Simulation summary

Calculations on an interstitial C atom close to the interface between SiO2 and 4H-SiC(1-100) (1.1 Å into the amorphous SiO2 from interface 1, bonded to 1 C + 1 O at charge +2, bonded to 1 O + 2 Si at charge -2) with HISS (remark: one site in one model; one charge is only metastable; includes a wider rearrangement of the stack; the defect moves or rebonds away from this site; the same calculation in HSE06 missed its lab check) yield a transition level above valence band of 4H-SiC (-1/-2) of 4.07 eV.